Within LDA, B27 titanium monosilicide (+1.2% [001]/[100] shear strain) is found to have an average DOS within approximately ±0.2 eV of the Fermi level of 0.320 states/eV per atom.
Within r2SCAN, V2GaSi (P63/mmc) (on the lattice of Ta2GaSi) is found to have an average DOS within approximately ±0.2 eV of the Fermi level of 1.030 states/eV per atom.